crystal, space group, system, method, remark, result
lanthanum orthoarsenate, I41/a, -, HSE06 hybrid DFT, -, computed min. direct gap 6.32 eV; computed SOC-corrected band gap 6.31 eV
AgHf2N, P63/mmc, -, HSE06 hybrid DFT, -, magnetization M 0.00 μ_B/atom
Ho3AsS2, Immm, -, r²SCAN+rVV10, -, formation energy per atom -2.18 eV atom⁻¹
ZnBa2S3, Pnma, -, r²SCAN+rVV10, -, B0 50 GPa
Zn2Cu15La2, R-3m, -, r2SCAN meta-GGA, -, magnetization M 0.00 μ_B/atom
WZr15O32, I-42m, -, r2SCAN meta-GGA, -, shear modulus μ 73 GPa; Young's modulus E 194 GPa
Pd5AlGe, P4/mmm, (100) surface, r2SCAN meta-GGA, "on (100), nearest to Pd", DFT-r2SCAN reaction barrier for H2S dissociation from the adsorbed molecular precursor 0.44 eV; r2SCAN dissociative adsorption energy of H2S (adjacent fragments) -1.34 eV; r2SCAN transition-state energy for H2S dissociation -0.318 eV
Sc5AsTe5, C2/m, -, r2SCAN meta-GGA, -, magnetization M 0.00 μ_B/atom
Hf2PbC, P63/mmc, -, "r²SCAN, with faces that a learned potential relaxed and DFT didn't", -, 5 nm particle formation energy from slabs optimized with a machine learning potential rather than DFT -0.451 eV atom⁻¹
Ti5Si4, P41212, point defect Be(i), r2SCAN meta-GGA, -, single-atom beryllium binding energy in the host -1.52 eV; ΔV_rel(Be_i) 6.4 Å^3; total magnetic moment of the cell with one extra Be atom relative to the pristine cell 0.00 μ_B
Al8Sb7N, C2, -, r²SCAN+rVV10, -, magnetization M 0.00 μ_B/atom
RhCr3N(110) surface, Pm-3m, -, r2SCAN meta-GGA, -, γ_surf 2.33 J/m^2
AlPtHf, P-62c, -, r2SCAN meta-GGA, -, magnetization M 0.00 μ_B/atom
Sr2NiGe3, P6/mmm, "(10-11) surface, no spin", r2SCAN meta-GGA, -, vacuum work function 2.76 eV
Sc2SBr2, R-3m, -, r²SCAN+rVV10, -, formation energy per atom -2.00 eV atom⁻¹
rhombohedral K2Sn2O3, R-3m, -, DD-r²SCANH with spin-orbit coupling, -, computed band gap 2.35 eV
Cu2GeTeSe2, Imm2, -, "the study of doping limits (r²SCAN+rVV10, against HSE06's band edges)", -, n-type dopability limit below the conduction-band minimum (CBM) 0.04 eV; p-type dopability limit above the valence band edge -0.53 eV; doping limit (lesser of n-type and p-type) -0.53 eV
Sr2OTe, P4/nmm, -, r2SCAN meta-GGA, -, computed band gap 1.25 eV
Zr4Co2N, Fd-3m, -, r2SCAN meta-GGA, -, elongation of the Wulff shape 1; particle flatness (Wulff model) 1; mean surface energy of the equilibrium morphology 2.11 J/m^2; formation energy E_f of 5 nm NPs -0.464 eV atom⁻¹; equilibrium morphology sphericity 0.98
lead uranate(100) surface, Pbcm, -, "HSE06, as a correction to r²SCAN+rVV10", -, HSE06 ionization potential 5.37 eV; EA (HSE06) 2.31 eV
Mg4RbAs2P, P4/mmm, -, r²SCAN+rVV10, -, formation energy per atom -0.80 eV atom⁻¹
ThONH, P21/m, -, r2SCAN meta-GGA, -, computed band gap 3.34 eV
Hf7RhO16(010) surface, P1, -, r2SCAN meta-GGA, may be polar, γ_surf 1.38 J/m^2
BiSc2Se, P63/mmc, -, r2SCAN meta-GGA, -, B0 73 GPa